When gaseous Ni(NMe2)2 (name: bis(dimethylamido)nickel) is calculated with G0W0@ωB97X-D3(BJ)//ωB97X-D3(BJ) (remark: not checked against measurements; a ground state's spin is unsure), the binding energy of occupied level 19 (counted from the highest, with levels of like energy grouped) is 14.8 eV, the binding energy of occupied level 20 (counted from the highest, with levels of like energy grouped) is 14.8 eV, the binding energy of occupied level 21 (counted from the highest, with levels of like energy grouped) is 15.0 eV, the binding energy of occupied level 22 (counted from the highest, with levels of like energy grouped) is 15.1 eV, the binding energy of occupied level 23 (counted from the highest, with levels of like energy grouped) is 15.2 eV and the binding energy of occupied level 24 (counted from the highest, with levels of like energy grouped) is 15.5 eV.
When gaseous Ni(vtms)(CO)2 (name: dicarbonyl(vinyltrimethylsilane)nickel) is calculated with G0W0@ωB97X-D3(BJ)//ωB97X-D3(BJ) (remark: not checked against measurements), the binding energy of occupied level 19 (counted from the highest, with levels of like energy grouped) is 22.8 eV, the binding energy of occupied level 20 (counted from the highest, with levels of like energy grouped) is 24.0 eV and the binding energy of occupied level 21 (counted from the highest, with levels of like energy grouped) is 34.8 eV.
We ran G0W0@ωB97X-D3(BJ)//ωB97X-D3(BJ) on gaseous Mo(EtCp)(CO) (name: carbonyl(ethylcyclopentadienyl)molybdenum) (remark: not checked against measurements) and found that its binding energy of occupied level 19 (counted from the highest, with levels of like energy grouped) is 18.1 eV, its binding energy of occupied level 20 (counted from the highest, with levels of like energy grouped) is 20.3 eV, its binding energy of occupied level 21 (counted from the highest, with levels of like energy grouped) is 22.5 eV, its binding energy of occupied level 22 (counted from the highest, with levels of like energy grouped) is 24.6 eV, its binding energy of occupied level 23 (counted from the highest, with levels of like energy grouped) is 26.9 eV and its binding energy of occupied level 24 (counted from the highest, with levels of like energy grouped) is 32.2 eV.
We ran G0W0@ωB97X-D3(BJ)//ωB97X-D3(BJ) on gaseous hfac (name: the neutral radical of the hexafluoroacetylacetonato ligand) (remark: not checked against measurements) and found that its binding energy of occupied level 19 (counted from the highest, with levels of like energy grouped) is 21.6 eV, its binding energy of occupied level 20 (counted from the highest, with levels of like energy grouped) is 22.6 eV, its binding energy of occupied level 21 (counted from the highest, with levels of like energy grouped) is 24.5 eV, its binding energy of occupied level 22 (counted from the highest, with levels of like energy grouped) is 25.3 eV, its binding energy of occupied level 23 (counted from the highest, with levels of like energy grouped) is 26.3 eV and its binding energy of occupied level 24 (counted from the highest, with levels of like energy grouped) is 26.9 eV.
When gaseous RhCp(NH3) (name: ammine(cyclopentadienyl)rhodium) is calculated with G0W0@ωB97X-D3(BJ)//ωB97X-D3(BJ) (remark: not checked against measurements), the binding energy of occupied level 19 (counted from the highest, with levels of like energy grouped) is 29.0 eV.